Computed values

* Al(CH3CH(CH2)CH3)2(CH3) adsorbed on Al-terminated Al3Ta(110): optB88-vdW//rev-vdW-DF2 (remark: the same calculation in rev-vdW-DF2 missed its lab check on binding energies; a bond is so stretched that an adsorbate may be little more than its pieces) adsorption free energy in the harmonic approximation at 200 °C and 10 Pa 0.04 eV, adsorption free energy in the harmonic approximation at 300 °C and 10 Pa 0.35 eV, adsorption free energy in the harmonic approximation at 400 °C and 10 Pa 0.67 eV
* amorphous oxide with a metal composition of In:Ga:Zn = 4:2:3, O atom (neighbours Zn at 2.00 Å (which has 4 O), Zn at 2.04 Å (4 O), Zn at 2.05 Å (4 O), In at 2.11 Å (4 O)), defect-free, quenched sample 4, 1 eV broadening, energy scale calibrated to ZnO's measured peak: r²SCAN with a full core hole (remark: such values missed their lab check; a learned potential made the glass) leading-edge position of the O K-edge XAS at σ_abs = 0.25 Mb 531.55 eV, intensity-weighted mean energy of the O K-edge absorption (528–548 eV) 538.24 eV, O K-edge XAS peak position (1st of 2 peaks) 532.8 eV, absorption peak position E_peak at the O K edge (peak 2 of 2) 537.8 eV
* H-passivated Si(001)-(2×1), reaction SnH4(g) + H* → SnH3* + H2(g) (exchange with a surface group; the two bonds swap partners) at a surface Ge atom next to Si, 2.36 nm² cell: r²SCAN+rVV10 (remark: not checked against measurements) adsorption energy before reaction (negative if bound) -0.22 eV, reaction energy from separated reactants to separated products -0.65 eV, E(adsorbed products) − E(separated reactants), before desorption -0.69 eV, desorption energy of the gaseous product 0.04 eV
* 0°-aligned MoS₂/MoS₂ bilayer with both layers on AbA sites, at +2% biaxial strain, sites lettered from the bottom, anions in capitals: optB86b-vdW (remark: not checked against measurements; sensitive to the choice of valence shells) ΔE relative to AbA BcB stacking 74.57 meV per unit cell, perpendicular distance between facing atomic planes of neighbouring layers 3.640 Å
* amorphous TiO2 with 4.1 OH per nm², reaction O-H* + Ru(cymene)(chd) → O-Ru(chd)(cymene·H)* (Ru(cymene)(chd) = (1,3-cyclohexadiene)(p-cymene)ruthenium), 1.46 nm² cell: HSE06-D3(BJ)//r²SCAN+rVV10 (remark: not checked against measurements; one patch of a glass that a learned potential made) E(adsorbed products) − E(separated reactants) -0.97 eV
* S-substitutional Se in freestanding ML 1T-PtS₂: dielectric-dependent range-separated hybrid r²SCAN (remark: a charge is only barely stable) preferred charge state when the Fermi level lies at the middle of the band gap 0.00 e, highest stable charge state 1 e, most negative stable charge state 0.00 e
* otherwise H-covered Si(001) with a (2×1) reconstruction, reaction SiHCl3(g) → SiHCl2* + Cl* (dissociative adsorption; SiHCl2 goes to the C atom and Cl to the Si atom) at the two atoms of one dimer (bare Si and bare C), 2.36 nm² cell: r²SCAN+rVV10 (remark: not checked against measurements) adsorption energy before reaction (negative if bound) -0.39 eV, E_rxn (product vs. separated reactants) -2.50 eV
* bixbyite In₂O₃, S-for-O substitution (S_O), charge +1, spin 1/2, about C1 symmetry, nucleus: In with 6 O at 2.11 to 2.33 Å, 4.58 Å from the atom with the most spin: HSE (remark: this charge is never the stable one) ¹¹⁵In nuclear quadrupole coupling constant 129 MHz, electric field gradient asymmetry parameter 0.86, net unpaired spin inside the atomic Voronoi polyhedron 0.003 electrons, local s-channel spin population (PAW-sphere projection) -0.004 electrons, integrated d spin density inside the atomic PAW sphere 0.006 electrons
* the reaction CH2CHCO* → CH2CCO* + H* on Rh(111): rev-vdW-DF2 (remark: this method missed its lab check) energy barrier for the surface reaction from the adsorbed initial state 0.84 eV
* diamond-cubic Ge (Fd3̄m), interstitial H neighboring interstitial O (Hᵢ–Oᵢ), at the measured lattice, charge +1, C2 symmetry, local vibrational mode: the 3rd highest of 5: GGA-PBEsol harmonic wavenumber for a supercell of 64 lattice sites with single-k-point sampling 603 cm^-1
* adsorbed CH₃C(C)CCH₂ on Ru(0001): r²SCAN+rVV10//rev-vdW-DF2 (remark: the same calculation in rev-vdW-DF2 missed its lab check) reaction energy of formation from gaseous CH₄ and gaseous H₂ 4.15 eV
* an extra Ru atom in phosphosilicate glass with one P to eight Si, charge +2, Fermi level at mid-gap, mean over cells' lowest sites: PBEsol on r²SCAN geometries (remark: not checked against measurements; the glass is a bond-switching model) heat of solution relative to bulk Ru 6.76 eV, solution energy (atomic Ru reference) -1.00 eV
* splitting of adsorbed HN(CH₃)₂ into adsorbed N(CH₃)₂ and one hydrogen adatom on the nitrogen-terminated (101̄1) plane of epsilon-phase TaN: optB88-vdW//rev-vdW-DF2 (remark: not checked against measurements) reaction energy E_rxn, non-interacting separate adsorbates -0.91 eV
* the aqueous cleavage of the Si-H bond of SiH2(SiH3)-H (a cluster model of silicon) by HF, 3 further explicit waters, etchant at 1 mol/L, direct path with no adduct: DLPNO-CCSD(T)/CBS//B3LYP-D4 plus ωB97M-V/SMD solvation (remark: this method missed its lab check; the change with temperature is unreliable) log10 of the Eyring rate constant per bond (s⁻¹) at 80 °C and 1 M etchant -3.6
* complexation reaction [CoCl₅(H₂O)]²⁻ + Cl⁻ = [CoCl₆]³⁻ + H₂O in water: PBE0-D3(BJ)/SMD//B3LYP-D4 with 12 explicit outer waters (remark: the same calculation in ωB97M-V/SMD missed its lab check; the method's mean absolute error on like measurements is 2.2 log units; a species may have a lower form; a closed shell was kept, though an open one is lower; a species often fell apart among outer waters) log10 of the complex formation constant at 25 °C -6.9
* Si4O5N2 on Si(001), O atom (bonded to 2 Si at 1.68 Å with an angle of 145°; 3.7 Å from the defect's centre; 2.7 Å into the amorphous Si4O5N2 from the interface) at interstitial H (charge +1; 4.9 Å into the amorphous Si4O5N2 from the interface) in a stack: PBEsol ΔSCF on HSE06 geometries (remark: atoms' shifts narrowly missed their lab check; one small model of the interface) O 1s XPS peak shift toward higher binding energy from the average position inside the amorphous Si₄O₅N₂ before the defect is introduced 0.57 eV, initial-state O 1s CLS vs. the mean line of the defect-free a-Si₄O₅N₂ interior 0.93 eV, screening contribution to the O 1s binding-energy shift with respect to the average inside the a-Si₄O₅N₂ without the defect -0.36 eV